At the BEEF-vdW level, an intermetallic IrNiCuAl(110) slab (F4̄3m) (slab thickness = 8.2 Å) (remark: doubtful: it includes the strain energy of another functional's geometry) shows a surface energy γ of 1.9 J/m². According to PBEsol, an intermetallic Ni₂AuSn₄(112̄0) slab (R3̄m) (slab thickness = 6.3 Å) has a workfunction of 4.4 eV. According to AM05, the Fe_Si defect (site 1 of 3) in silicon(IV) oxide (SiO₂) (C2/m) (1/12 substitution) has a calculated electronic gap between occupied and empty levels of 0.356 eV. At the PBEsol level, an intermetallic FePd₂Au(110) slab (P4/mmm) (slab thickness = 3.9 Å) shows a near-Fermi-level density of states (DOS, window half-width ≈ 0.2 eV) of 0.913 states/eV per atom, a spin polarization near EF of -56.44 % and a maximum atom-resolved spin moment of 3.224 Bohr magnetons. According to SCAN+rVV10, a (101̄0)-oriented surface of strontium cadmium oxide Sr₂CdO₃ (P3̄m1) (slab thickness = 12.3 Å) has an ionization potential (IP) of 4.1 eV. At the PBEsol level, intermetallic Co₂Al₃ (I4/mmm) shows a net spin moment of 0.2 μB per atom. According to r²SCAN, the neutral Al_Mo defect in intermetallic MoIr₅Al₄ (P4/mmm) (40-atom simulation cell, with respect to the elemental phases) has an E_form of -0.2 eV. At the PBEsol+DMFT level, vanadium(IV) oxide(R) shows a long-time d-shell moment in the paramagnet (maximum over sites) of 0.640 Bohr magnetons and a maximum equal-time d-shell moment of 1.573 Bohr magnetons.